Calculated properties

HSE06 on r2SCAN+rVV10 geometries run on La in place of Hf at the 180° domain wall on (010) in polar orthorhombic (Pca21) HfO2, with the tetragonal pattern kept and the polar layers in register, at -2% biaxial strain across the polar axis, charge -1, defect at (0, 0, 0) of the non-polar parent's cell, one defect per 52 Å² of wall, wall moving with oxygen staying in its cation tetrahedron (remark: not checked against measurements; the wall slides freely from some places; uncorrected for its images' field, which can attract the wall) finished: largest overall uphill energy for the domain wall to get past the defect, easier of the two directions = 0.483 eV, maximum cumulative energy rise as the domain wall passes the defect, harder direction = 0.830 eV
B3LYP-D4/C-PCM run on the aqueous oxidation of the Si-Si bond of SiF2-Si on an edge of a ten-atom cage cut from silicon and capped with H, as on a (100) face (a cluster model of silicon) by H2O2 with HF, 3 further explicit waters, etchant at 1 mol/L, its parts already together, multistep oxidation (remark: this method missed its lab check) finished: ΔG(lower → upper point) at T = 25 °C using the barrier-determining pair from ωB97M-V = 61.5 kJ/mol
DFT (r2SCAN) run on Zn2SnO4 (P4_122), Li atom occupying a Zn lattice site, at the 4a Wyckoff position with 6 O nearest neighbours, average distance 2.12 Å finished: QTAIM charge of the Li atom with the defect in the +1 charge state = 0.90 e, QTAIM charge of the Li atom with the defect in the -1 charge state = 0.90 e
LAK on r2SCAN geometries run on amorphous In-Ga-Zn oxide (In:Ga:Zn = 1:1:2), Zn atom (bonded to 4 O; 1.93 Å from the defect) at an O vacancy (charge 0; the missing O was bonded to 1 In and 2 Zn; nearest metals Zn at 1.9 Å, Zn at 2.0 Å, Ga at 2.7 Å, In at 2.7 Å and Zn at 3.5 Å) (remark: such values missed their lab check; a learned potential made the glass) finished: ⁶⁷Zn quadrupole coupling C_Q (eQV_zz/h) = 24.9 MHz
PBEsol ΔSCF on r2SCAN+rVV10 geometries run on F-covered AlN(0001) (3 F per 4 topmost Al), surface Al atom (bonded to 3 N; 2.0 Å below the adsorbate-free surface's top heavy atom) beside intact adsorbed MoO2Cl2, coverage 1.00 × 10¹⁴ cm⁻² (remark: its lab check passed, but had no case like this; the slab has an unscreened polarization field; the slab's own field lowers the top's lines by roughly 0.55 eV against the substrate's; its calibration, in a metal, may not carry over; a bond of the surface opens) finished: binding energy E_b of the aluminum 2p3/2 level with respect to the vacuum level of the surface without adsorbates (calibrated to one measured line) = 80.57 eV
hybrid DFT (HSE06) run on monoclinic HfO2 (P2_1/c), Nb atom occupying a Hf lattice site complexed with an In atom occupying a Hf lattice site, q = +1, S = 1/2, approximately C1 symmetry finished: total hafnium spin population = -0.03 electrons, total indium spin population = 0.00 electrons, total niobium spin population = 0.00 electrons, total oxygen spin population = 1.03 electrons
r2SCAN+rVV10 run on slab model of the orthorhombic Pca21 ZrO2 (001) surface (free-standing, 6 cation layers), Ps ∥ c, 1×2, 2 OH⁻ added on the face the polarization points toward and 2 H⁺ on the opposite face, 1 Al for Zr with 1 F for O per 53 Å² cell, dopants in the first cation layer at the face the polarization points away from (remark: this method missed its lab check; includes a rearrangement of a face with the dopants in the middle) finished: segregation energy E_seg relative to the slab centre (negative = favourable) = -1.194 eV per Al
HSE06 on r2SCAN geometries run on low-density amorphous structure of InGaZnO4 at 5.53 grams per cubic centimetre, O atom (of those within 4 Å) whose 1s level changes most at interstitial H (charge -1) (remark: such values missed their lab check; a learned potential made the glass; some sites include a lasting rearrangement of the glass; most sites probably have a lower form) finished: absolute value of C_Q(¹⁷O), averaged over 32 sites = 3.83 MHz, 32-site minimum of the magnitude of C_Q = eQV_zz/h for O-17 = 0.61 MHz, maximum magnitude of the ¹⁷O quadrupolar coupling constant C_Q over 32 sites = 6.62 MHz, standard deviation (1σ) of the magnitude of the ¹⁷O quadrupolar coupling constant C_Q over 32 sites = 1.47 MHz
DD-PBE0 on HSE06 geometries run on 4H-SiC, O atom occupying a C lattice site complexed with an Al atom occupying a Si lattice site, 4H polytype, charge 0, spin 1/2, on the hexagonal site of C and the quasi-cubic site of Si, about C1 symmetry, nucleus: Si with 4 C at 1.87 to 1.89 Å, 2.9 Å from the atom with the most spin, the highest in isotropic coupling's size of 3 such finished: site spin magnetisation (Voronoi-cell integration) = 0.030 electrons
r2SCAN+rVV10 run on Pca2₁ HfO2 with 6.25% La on cation sites, compensated by vacancies on 1.56% of O sites, (111) thin film, in-plane biaxial strain 0%, one Hf30La2O63 quasirandom supercell, homogeneous ferroelectric switching along the Pbcm path in which O²⁻ penetrates the cation planes (remark: not checked against measurements) finished: ferroelectric switching barrier = 153.5 meV per formula unit, energy of the switched state relative to the initial state, with the dopant sites unchanged = 5.9 meV per formula unit, ½ΔP on switching, c-axis component = 66.4 μC/cm², out-of-plane component of the spontaneous polarization (P_s) = 38.6 μC/cm²
PBEsol ΔSCF on r2SCAN+rVV10 geometries run on bare monoclinic ZrO2(-111), Cl atom (in Cl3Si; bonded to Si) of the adsorbed product of the step SiCl3* → SiCl2* + Cl* (earlier: Si2Cl6 dissociates at its bond to SiCl3; SiCl3 = trichlorosilyl), coverage 0.75 per nm² (remark: its lab check passed, but had no case like this; the product may have lower forms) finished: binding energy E_b of the chlorine 2p3/2 level with respect to the vacuum level of the surface without adsorbates (calibrated to one measured line) = 203.85 eV
LAK on r2SCAN geometries run on amorphous oxide with a metal composition of In:Ga:Zn = 1:4:1, H atom (neighbours Ga at 1.75 Å (which has 4 O), In at 1.95 Å (4 O); nearest O at 2.61 and 2.79 Å) at an O vacancy holding one H (charge +1; as H on metal; the missing O was bonded to 1 In, 1 Ga and 1 Zn; nearest metals Ga at 1.9 Å, In at 2.2 Å, Zn at 2.2 Å, Ga at 3.4 Å and Ga at 3.6 Å) (remark: such values missed their lab check, which had only other elements; a learned potential made the glass) finished: ²H C_Q = 0.063 MHz, asymmetry η_Q of the quadrupole coupling tensor = 0.21